First-principles data

Formula; Symmetry; System; Functional; Remark; Result; experiment
Hg2Zn3Se5; Cm; -; hybrid DFT (HSE06); -; "unit-cell edge length a 7.221 angstrom; lattice constant b 20.78 angstrom; lattice constant c 4.148 angstrom"; -
triclinic NbTaY2O8; P1; nitrogen incorporated on the oxygen sublattice (site 3 of 8), on 1 of 24 sublattice sites; DFT (r2SCAN); -; "unit-cell edge length a 3.969 angstrom; lattice constant b 7.076 angstrom; lattice constant c 7.122 angstrom; avg. dopant–NN distance 1.990 angstrom; ΔV/V (per-atom volumes) 0.625 %"; -
trigonal Al5GaP6; P31m; -; DFT (r2SCAN); -; "unit-cell edge length a 6.683 angstrom; lattice constant c 6.346 angstrom"; -
Ta4Nb3V; P4/mmm; Pb substituting for Nb (14-fold site), 1 in 12; DFT (r2SCAN); -; "unit-cell edge length a 3.279 angstrom; lattice constant c 13.13 angstrom; ⟨d_NN⟩ (dopant site, 14-fold coordination) 3.106 angstrom; ΔV/V (per-atom volumes) 0.996 %"; -
monoclinic Co8NbTa2Ti; Cm; hafnium incorporated on the tantalum sublattice (next to 12 Co, 3 Ta and 1 Ti), on 1 of 6 sublattice sites; DFT (r2SCAN); -; "unit-cell edge length a 8.271 angstrom; lattice constant b 4.776 angstrom; lattice constant c 8.257 angstrom; ⟨d_NN⟩ (dopant site, 16-fold coordination) 2.852 angstrom; ΔV/V (per-atom volumes) 0.424 %"; -
Sc3Hf2NbN6; C2/m; -; DFT (r2SCAN); -; "unit-cell edge length a 5.484 angstrom; lattice constant b 9.499 angstrom; lattice constant c 5.512 angstrom; mass per unit volume 8.201 g/cc; mean distance to the closest neighbouring atom 2.228 angstrom; conventional unit-cell parameter β 109.4 degrees"; -
MgTiZn6; P4/mmm; Ca substituting for Mg, 1 in 4; DFT (r2SCAN); -; "unit-cell edge length a 3.961 angstrom; lattice constant c 7.925 angstrom; ⟨d_NN⟩ (dopant site, 12-fold coordination) 2.903 angstrom; ΔV/V (per-atom volumes) 2.749 %"; -
tetragonal SiO2 (silicon dioxide); I-42d; antimony incorporated on the silicon sublattice, on 1 of 16 sublattice sites; DFT (r2SCAN); -; "unit-cell edge length a 4.988 angstrom; lattice constant c 7.372 angstrom; ⟨d_NN⟩ (dopant site, 4-fold coordination) 1.982 angstrom; ΔV/V (per-atom volumes) 2.403 %"; -
defect chalcopyrite cadmium aluminum sulfide; -; -; DFT (r2SCAN); -; "unit-cell edge length a 5.597 angstrom; lattice constant c 10.15 angstrom"; a = 5.564, c = 10.32 Å (thiogallate)
trigonal ZnCd3S2Se2; P3m1; -; DFT (r2SCAN); -; "unit-cell edge length a 4.147 angstrom; lattice constant c 13.76 angstrom"; -
Ba2CdSb2; Cmc21; -; hybrid DFT (HSE06); -; "unit-cell edge length a 4.907 angstrom; lattice constant b 18.40 angstrom; lattice constant c 8.503 angstrom; mass per unit volume 5.457 g/cc; mean distance to the closest neighbouring atom 3.147 angstrom; separation of the closest pair of atoms 2.917 angstrom"; -
Ga7AlP4As4; P3m1; -; DFT (r2SCAN); -; "unit-cell edge length a 3.919 angstrom; lattice constant c 25.86 angstrom"; -
trigonal TaSi2 (tantalum disilicide); P3212; silver incorporated on the silicon sublattice, on 1 of 18 sublattice sites; DFT (r2SCAN); -; "unit-cell edge length a 4.800 angstrom; lattice constant c 6.610 angstrom; ⟨d_NN⟩ (dopant site, 14-fold coordination) 2.876 angstrom; ΔV/V (per-atom volumes) 1.733 %"; -
Bi3TeS2; P-3m1; P substituting for S (6-fold site), 1 in 12; r2SCAN+D3(BJ); -; "unit-cell edge length a 4.174 angstrom; lattice constant c 23.48 angstrom; ⟨d_NN⟩ (dopant site, 6-fold coordination) 2.915 angstrom; ΔV/V (per-atom volumes) -1.487 %"; -
rhombohedral AuNi2PtSc4; R-3m; -; DFT (r2SCAN); -; "unit-cell edge length a 4.589 angstrom; lattice constant c 22.60 angstrom; mass per unit volume 8.329 g/cc; mean distance to the closest neighbouring atom 2.757 angstrom; separation of the closest pair of atoms 2.726 angstrom"; -
tetragonal HfMgN2; I41/amd; -; DFT (r2SCAN); -; "unit-cell edge length a 4.406 angstrom; lattice constant c 9.118 angstrom"; -
rhombohedral HfBi2CaO6; R3; germanium incorporated on the bismuth sublattice (site 2 of 2), on 1 of 6 sublattice sites; DFT (r2SCAN); -; "unit-cell edge length a 5.891 angstrom; lattice constant c 14.77 angstrom; ⟨d_NN⟩ (dopant site, 6-fold coordination) 2.272 angstrom; ΔV/V (per-atom volumes) -0.664 %"; -
cubic perovskite NbBaO3; -; silicon incorporated on the niobium sublattice, on 1 of 7 sublattice sites; DFT-PBEsol; -; "unit-cell edge length a 4.030 angstrom; ⟨d_NN⟩ (dopant site, 6-fold coordination) 1.860 angstrom; ΔV/V (per-atom volumes) -3.109 %"; -
NbTaSi3C5; P3m1; N substituting for C (site 3 of 5), 6.67% N; DFT-PBEsol; -; "unit-cell edge length a 3.156 angstrom; lattice constant c 13.53 angstrom; ⟨d_NN⟩ (dopant site, 4-fold coordination) 1.941 angstrom; ΔV/V (per-atom volumes) -0.669 %"; -
tetragonal TcCoSr2O6; I4/m; -; DFT (r2SCAN); not the ground state; "unit-cell edge length a 5.485 angstrom; lattice constant c 7.977 angstrom; mass per unit volume 5.923 g/cc; mean distance to the closest neighbouring atom 2.063 angstrom; separation of the closest pair of atoms 1.904 angstrom"; -
orthorhombic Co2FeScSb2; Pmn21; rhodium incorporated on the cobalt sublattice (next to 1 Fe, 4 Sb and 3 Sc), on 1 of 8 sublattice sites; DFT (r2SCAN); -; "unit-cell edge length a 4.233 angstrom; lattice constant b 8.318 angstrom; lattice constant c 5.980 angstrom; ⟨d_NN⟩ (dopant site, 8-fold coordination) 2.651 angstrom; ΔV/V (per-atom volumes) 1.644 %"; -
L10 PtNi; P4/mmm; -; DFT-PBEsol; -; "unit-cell edge length a 2.681 angstrom; lattice constant c 3.573 angstrom"; -
orthorhombic TaLa2N3O; Immm; -; DFT (r2SCAN); -; "unit-cell edge length a 3.986 angstrom; lattice constant b 4.062 angstrom; lattice constant c 12.84 angstrom"; -
In3BAs2Sb2; P1; -; DFT (r2SCAN); -; "unit-cell edge length a 4.205 angstrom; lattice constant b 7.321 angstrom; lattice constant c 7.461 angstrom"; -